Simulation summary

CoPt3Ni4 (C2/m); SevenNet-l3i5 (machine-learned potential); bulk modulus 244 GPa
NiS4Zr2 (Cm); BEEF-vdW; volume 20 Å³/atom